Calculated properties

WC run on Mg2Ca2AsSe2Cl [Imm2, no. 44] (remark: doubtful: it includes the strain energy of another functional's geometry) finished: alloy formation enthalpy from the I4/mmm parent compounds Ca4AsSe2Cl and Mg4AsSe2Cl = 30.17 meV/atom
WC run on MgCa3AsSe2Cl [Immm, no. 71] (remark: doubtful: it includes the strain energy of another functional's geometry) finished: alloy formation enthalpy from the I4/mmm parent compounds Ca4AsSe2Cl and Mg4AsSe2Cl = 27.68 meV/atom